First-principles data

At the r²SCAN ΔSCF level, a Ga atom (neighbours O at 1.84, 1.85, 1.86 and 1.95 Å; nearest metal Ga at 3.20 Å; 1.86 Å from the defect) at an O vacancy (charge +2; the missing O was bonded to 1 In and 2 Ga; nearest metals Ga at 1.9 Å, Ga at 2.0 Å, In at 2.4 Å, Ga at 3.3 Å and Ga at 3.5 Å) in low-density non-crystalline InGaZnO4 (mass density 4.75 g/cm³) (remark: not checked against measurements; a learned potential made the glass; without the cell's charged background, about 0.2 eV higher per unit of positive charge) shows a core-level Ga 2p binding-energy shift (relative to its element's mean in the defect-free film) of 0.48 eV.